{"formula": "Sc2GeTe", "sg": "P63/mmc", "case": "(11-20) surface, 4.0 Å film", "xc": "DFT-r2SCAN", "specific surface energy [J/m^2]": 0.9}
{"formula": "MoGaO₄", "sg": "I4₁md, no. 109", "case": "(110) surface, 9.2 Å thick film", "xc": "DFT-HSE06", "remark": "doubtful: it includes the strain energy of another functional's geometry", "specific surface energy [J/m^2]": 1.0}
{"formula": "ordered In₀.₇₅Al₀.₂₅Sb", "sg": "P3m1, no. 156", "case": "(112̄0) surface, 4.5 Å thick film", "xc": "DFT-PBEsol", "specific surface energy [J/m^2]": 0.4}
{"formula": "LaAg5Zn7", "sg": "C2", "case": "(100) surface, 4.6 Å film", "xc": "DFT-HSE06", "remark": "doubtful: it includes the strain energy of another functional's geometry", "specific surface energy [J/m^2]": 1.0}
{"formula": "MnAl₅", "sg": "P6̄2m, no. 189", "case": "(101̄0) surface, 4.0 Å thick film", "xc": "r²SCAN+rVV10", "specific surface energy [J/m^2]": 1.3}
{"formula": "Ti₂Nb₂CN₃", "sg": "C2/m, no. 12", "case": "(010) surface, 4.6 Å thick film", "xc": "DFT-r2SCAN", "specific surface energy [J/m^2]": 3.0}
{"formula": "PdNi₂Sn₄", "sg": "R3̄m, no. 166", "case": "(101̄1) surface, 10.6 Å thick film", "xc": "DFT-r2SCAN", "specific surface energy [J/m^2]": 1.0}
{"formula": "In₆PSb₅", "sg": "C2, no. 5", "case": "(100) surface, 20.4 Å thick film", "xc": "DFT (LDA)", "remark": "doubtful: it includes the strain energy of another functional's geometry", "specific surface energy [J/m^2]": 0.5}
{"formula": "Rh₄CoNi₄", "sg": "I4/mmm, no. 139", "case": "(100) surface, 7.6 Å thick film", "xc": "DFT-PBEsol", "remark": "doubtful", "specific surface energy [J/m^2]": 2.4}
{"formula": "Hf₆VZn₅", "sg": "Cmmm, no. 65", "case": "(010) surface, 13.9 Å thick film", "xc": "DFT-PBEsol", "specific surface energy [J/m^2]": 1.8}
{"formula": "W7Ag", "sg": "Cmmm", "case": "(100) surface, 7.9 Å film", "xc": "PET-MAD-S 1.6 (machine-learned potential)", "specific surface energy [J/m^2]": 3.6}
{"formula": "ScRhAs", "sg": "P-62m", "case": "(10-10) surface, 22.7 Å film", "xc": "DFT-HSE06", "remark": "doubtful: it includes the strain energy of another functional's geometry", "specific surface energy [J/m^2]": 1.7}
{"formula": "Sc₃CuAl₂", "sg": "P4/mmm, no. 123", "case": "(101) surface, 12.3 Å thick film", "xc": "DFT-r2SCAN", "specific surface energy [J/m^2]": 1.6}
{"formula": "dimagnesium tricarbide (Mg₂C₃)", "sg": "C2/m, no. 12", "case": "(100) surface, 14.0 Å thick film", "xc": "DFT-PBEsol", "specific surface energy [J/m^2]": 1.8}
{"formula": "calcium fluorotitanate (CaTiF₆)", "sg": "Fm3̄m, no. 225", "case": "(001) surface, 12.3 Å thick film", "xc": "DFT-HSE06", "specific surface energy [J/m^2]": 0.3}
{"formula": "BaAu₂ZnIn", "sg": "I4̄m2, no. 119", "case": "(100) surface, 4.5 Å thick film", "xc": "DFT-r2SCAN", "specific surface energy [J/m^2]": 0.7}
{"formula": "U2Ir2Sn", "sg": "P4/mbm", "case": "(100) surface, 11.4 Å film", "xc": "PET-OMat-S (machine-learned potential)", "specific surface energy [J/m^2]": 1.5}
{"formula": "hafnium digermanide (HfGe₂)", "sg": "P6₂22, no. 180", "case": "(0001) surface, 11.6 Å thick film", "xc": "DFT-HSE06", "remark": "doubtful: it includes the strain energy of another functional's geometry", "specific surface energy [J/m^2]": 1.8}
{"formula": "full-Heusler Ba₂AuSb", "case": "(110) surface, 14.3 Å thick film", "xc": "DFT-PBEsol", "specific surface energy [J/m^2]": 0.5}
{"formula": "Sc₄Au₃In", "sg": "R3̄m, no. 166", "case": "(112̄0) surface, 7.2 Å thick film", "xc": "PET-MAD-S 1.6 (machine-learned potential)", "specific surface energy [J/m^2]": 1.2}
{"formula": "ZrMoSi", "sg": "Pnma", "case": "(001) surface, 4.1 Å film", "xc": "DFT-PBEsol", "specific surface energy [J/m^2]": 2.6}
{"formula": "Ba3Mg2", "sg": "P4/mmm", "case": "(101) surface, 16.8 Å film", "xc": "DFT-PBEsol", "specific surface energy [J/m^2]": 0.5}
{"formula": "layered perovskite Sr2RuO4", "sg": "I4/mmm", "case": "(001) surface, 12.7 Å film", "xc": "DFT-HSE06", "remark": "doubtful: it includes the strain energy of another functional's geometry", "specific surface energy [J/m^2]": 0.7}
{"formula": "TaIr2Ga", "sg": "I4/mmm", "case": "(100) surface, 6.0 Å film", "xc": "DFT-r2SCAN", "specific surface energy [J/m^2]": 2.8}